Computed values

copper (Cu), under uniaxial strain of +1% in the [110] direction by r²SCAN+D3(BJ) -> density of states N(E) averaged over approximately E$_F$ ± 0.2 eV 0.282 states/eV per atom, average band velocity magnitude at E$_F$ 11.46 10⁵ m/s, ħω_p (directional average) 9.333 eV, mean ρ$_0$ × λ over crystal directions 6.499 10⁻¹⁶ Ω m², E$_{strain}$ 0.579 meV/atom, longitudinal stress in uniaxial tension (+) or compression (−) 1.561 GPa; vs lab value: unstrained Cu (Fm-3m): plasma energy = 9 eV (approximate, Drude plasma energy)
Pd$_2$CuIn (P4/mmm) by DFT-LDA -> calculated bandgap 0.00 eV
Hf$_3$ZrCN$_3$ (Pm-3m), under biaxial strain of +0.8% in the (110) plane by r2SCAN meta-GGA -> density of states N(E) averaged over approximately E$_F$ ± 0.2 eV 0.272 states/eV per atom, E$_{strain}$ 2.712 meV/atom, average in-plane stress (σ$_{xx}$ + σ$_{yy}$)/2 (tensile > 0) 4.458 GPa
NbW$_2$ (Fd-3m) by HSE06 hybrid DFT -> density of states N(E) averaged over approximately E$_F$ ± 0.2 eV 0.662 states/eV per atom